At the r2SCAN+rVV10 level, C₄₀H₂₄N₆O₈Zn₂ (#2) shows an in-plane me* of 6.4 m_e, an electron DOS effective mass of 5.6 m_e, an effective DOS Nc (T = 300 K) of 3.3e+20 cm^-3, an energy separation to the next conduction band of 0.00 eV, a mh of 4.2 m_e and an in-plane effective mass of holes of 7.0 m_e.

According to r²SCAN, SrRhPd₂Ga₄ (#166) has a principal EFG component Vzz at the Sr site of 1.17 ×10²¹ V/m², a Sr-site field-gradient asymmetry parameter of 0.00, an abs(CQ) for Sr of 8.66 MHz, a highest-frequency Sr NQR line of 1.44 MHz, a principal EFG component Vzz at the Pd site of -0.93 ×10²¹ V/m² and a Pd-site field-gradient asymmetry parameter of 0.00.

According to r2SCAN+U, Fr₃VCl₆·4H₂O (#71) has a 3d orbital population per V atom (occupied states) of 3.1, a mean energy of the filled vanadium 3d states measured from the valence band edge of -1.86 eV, a 2p orbital population per O atom (occupied states) of 5.0, a mean energy of the filled oxygen 2p states measured from the valence band edge of -5.46 eV, a 1s orbital population per H atom (occupied states) of 0.4 and a mean energy of the filled hydrogen 1s states measured from the valence band edge of -7.75 eV.

At the r²SCAN level, Gd₂Ti₂O₇ (#12) shows an elastic stiffness C44 of 43.3 GPa, an elastic stiffness C55 of 50.1 GPa, an elastic stiffness C66 of 37.6 GPa, an elastic stiffness C15 of 1.0 GPa, an elastic stiffness C25 of 30.6 GPa and an elastic stiffness C35 of 4.1 GPa.

At the r²SCAN level, Sc₆Pd₅Ga (#65) shows an ωp of 4.83 eV, a Fermi-surface rms average of vF of 5.05 ×10⁵ m/s, a resistivity–mean free path product (ρλ) of 11.3 ×10⁻¹⁶ Ω m², a minimum unscreened plasma frequency of 4.51 eV, a max. plasma freq. of 5.09 eV and an electrical resistivity times electron mean free path (ρ·λ) for transport along the best axis of 9.97 ×10⁻¹⁶ Ω m².

According to r²SCAN, LaNiAs2 (Cmcm) has a shear modulus G of 39.3 GPa, an E of 104 GPa, a negative ratio of transverse to axial strain of 0.32, a calculated density of 7.31 g/cm3, a hydrostatic bulk modulus of 97.5 GPa and an elastic anisotropy index Aᵁ of 0.66.

According to r²SCAN, Eu2ThH8 (Immm) has a formation energy of -0.65 eV/atom.

According to r²SCAN, BaSrPt₂Ga₄ (#38) has a reflectance at 450 nm of 40 %, a reflectance at 550 nm of 53 %, a reflectance at 633 nm of 59 % and a reflectance at 650 nm of 59 %.

According to r²SCAN, ScFeGa (#74) has a volume-specific absorption cross-section σ_abs/V of a small sphere in H₂O (400–700 nm) of 19 μm²/μm³ and a volume-specific absorption cross-section σ_abs/V of a small sphere in H₂O (700–1350 nm) of 5.9 μm²/μm³.

According to r²SCAN, InZr₄N₃ (#194) has a reflectance at 450 nm of 58 %, a reflectance at 550 nm of 66 %, a reflectance at 633 nm of 62 % and a reflectance at 650 nm of 62 %.

According to r2SCAN+U+rVV10, LiV₃I₈ (#166) has a principal EFG component Vzz at the Li site of -0.01 ×10²¹ V/m², a principal EFG component Vzz at the V site of -1.59 ×10²¹ V/m², a V-site field-gradient asymmetry parameter of 0.22, an abs(CQ) for V of 2.00 MHz and a highest-frequency V NQR line of 0.426 MHz.

At the r²SCAN level, Ta₃Mn₄Al (#123) shows an ε″ (interband, 0.5 eV) of 32, an ε″ (interband, 0.75 eV) of 30, an ε″ (interband, 1 eV) of 32, an ε″ (interband, 1.25 eV) of 32, an ε″ (interband, 1.5 eV) of 30 and an ε″ (interband, 2 eV) of 29.

At the r²SCAN level, Cs3PdPb4 (Pmmn) shows a Fermi-level DOS including spin-orbit effects of 0.40 per eV per atom.

According to r²SCAN, NiPd₂AuAl₄ (#166) has a mean Bader charge on nickel atoms of -1.35 e, a mean Bader charge on palladium atoms of -1.91 e, a mean Bader charge on gold atoms of -2.06 e and a mean Bader charge on aluminum atoms of 1.81 e.

At the r²SCAN level, La2CuZn2 (C2/m) shows a formation energy of -0.29 eV/atom.

At the r2SCAN shifted to the HSE06 gap level, Cs₂Ca₃F₈ (#12) shows a long-wavelength refractive index of 1.41, an optical dielectric constant of 1.99, a 589 nm refractive index of 1.42, a long-wavelength refractive-index anisotropy of 0.011, a birefringence Δn at 589 nm of 0.011 and a νd of 87.

According to r²SCAN, Nb₂FeB₂ (#65) has a reflectance at 450 nm of 50 %, a reflectance at 550 nm of 51 %, a reflectance at 633 nm of 52 % and a reflectance at 650 nm of 52 %.

According to r²SCAN, Rb3Sr2TaO6 (C2/m) has an electron effective mass at 9° from [101] of 0.52 m_e, an electron effective mass along the b axis of 0.60 m_e and an electron effective mass at 3° from [101̄] of 0.61 m_e.

According to r²SCAN, SrYMg2Au4 (R-3m) has a shear modulus G of 25.0 GPa, an E of 66.1 GPa, a negative ratio of transverse to axial strain of 0.32, a calculated density of 9.23 g/cm3, a hydrostatic bulk modulus of 57.8 GPa and an elastic anisotropy index Aᵁ of 0.42.

At the r²SCAN level, TiPdAl₂ (#123) shows a formation energy of -0.64 eV/atom.

At the r²SCAN level, LaNiRhGaSb (P4/nmm) shows a volume-specific absorption cross-section σ_abs/V of a small sphere in H₂O (400–700 nm) of 19 μm²/μm³ and a volume-specific absorption cross-section σ_abs/V of a small sphere in H₂O (700–1350 nm) of 6.8 μm²/μm³.

At the r2SCAN+U level, Y2NiCoO6 (R-3) shows a me* of 1.30 m_e.

According to r²SCAN, Na₃CoCr₃S₈ (#166) has a Co magnetic moment of 0.07 μB and a Cr magnetic moment of 2.72 μB.

At the r2SCAN+rVV10 level, C₁₆H₃₂N₂O₉ (#5) shows a principal EFG component Vzz at the N site of -10.5 ×10²¹ V/m², a N-site field-gradient asymmetry parameter of 0.02, an abs(CQ) for N of 5.19 MHz and a highest-frequency N NQR line of 3.92 MHz.

At the r2SCAN+rVV10 level, TlFeSe₂ (#12) shows a mean Bader charge on thallium atoms of 0.60 e, a mean Bader charge on iron atoms of 0.91 e and a mean Bader charge on selenium atoms of -0.76 e.

According to HSE06, PbCd(CO3)2 (R-3) has a computed minimum direct energy gap of 5.38 eV, a computed energy gap including spin-orbit interaction of 4.77 eV and a computed minimum vertical band gap in the presence of SOC of 4.99 eV.

At the r²SCAN level, La4RhGe3 (Pmm2) shows a formation energy of -0.87 eV/atom.

At the r2SCAN+rVV10 level, Ce₄GePo₃ (#139) shows an electronic density of states at the Fermi level N(EF) of 0.71 per eV per atom.

At the r²SCAN level, Ba₄NpN₅ (#79) shows a cell volume per atom of 20.4 A^3/atom.

According to r²SCAN, Sr₂Pd₃CuZn₄ (#115) has an ε″ (interband, 3 eV) of 6.3 and an ε″ (interband, 5 eV) of 3.2.

At the r²SCAN level, Y6In2BO (Fm-3m) shows a minimum yttrium–oxygen bond distance d_min of 2.45 Å, a minimum yttrium–boron bond distance d_min of 2.47 Å and a minimum yttrium–indium bond distance d_min of 3.47 Å.

According to r²SCAN, Sr2Au12Zn5 (R-3m) has a principal EFG component Vzz at the Sr site of 5.18 ×10²¹ V/m², a Sr-site field-gradient asymmetry parameter of 0.00, an abs(CQ) for Sr of 38.2 MHz and a highest-frequency Sr NQR line of 6.37 MHz.